- monoclinic GdY₃Sc₄O₁₂ (space group Pm): PBEsol total magnetic moment per atom 0.3 μB/atom
- orthorhombic TiVO₄ (110) surface (space group Pmc2₁), 10.4 Å thick film: BEEF-vdW total magnetic moment per atom 0.2 μB/atom